DFT results

## K2PdBr4 (#123), (110)-oriented surface, half a layer of K termination above Br, from the bulk band edges
r2SCAN+rVV10 results
ionization potential: 4.87 eV

## Bi3RuO7 (C2221), (111) surface, ending in O over O, 2 Bi (out of Bi2O) and O, from the bulk band edges
r2SCAN results
ionization potential: 4.78 eV

## BaP4Te2 (Pnma), (001) surface, ending in P over P and BaTe, from the bulk band edges
HSE06 results
ionization potential: 5.26 eV

## TlTbSe2 (#166), (10-110)-oriented surface, Se termination above TlTb, from the bulk band edges
r2SCAN+rVV10 results
remark: 4f levels left out
ionization potential: 4.51 eV

## K3Zr(SO4)F5·H2O (P21/c), (011) surface, ending in H over K2F2 (out of K2O2F3), F (out of FH), O, half a plane of Zr2H2, F, K, H (out of FH), O2F (out of K2O2F3), FH and O, from the bulk band edges
HSE06 results
ionization potential: 7.10 eV

## LuCuS2 (#156), (10-12)-oriented surface, S termination above Lu, from the bulk band edges
r2SCAN results
ionization potential: 4.93 eV

## DyAsTe (#62), (102)-oriented surface, As termination above Te, from the bulk band edges
r2SCAN results
remark: 4f levels left out
ionization potential: 5.05 eV

## HfSe3 (#11), (10-1)-oriented surface, half a layer of Se termination above Hf, half a layer of Se and Se, from the bulk band edges
HSE06 results
ionization potential: 5.46 eV

## akimotoite (MgSiO3) (R-3), (10-11) surface, ending in O over Si, from the bulk band edges
r2SCAN results
ionization potential: 9.00 eV

## Ag4(SO4)Te (#198), (100)-oriented surface, 2 O termination above Ag, from the bulk band edges
r2SCAN results
ionization potential: 6.39 eV

## Gd5Y3O12 (#24), (011)-oriented surface, GdO2 termination above Y2O2, from the bulk band edges
HSE06 results
ionization potential: 5.81 eV

## TaNbO5 (#14), (001)-oriented surface, 2 O termination above Nb, from the bulk band edges
HSE06 results
ionization potential: 9.56 eV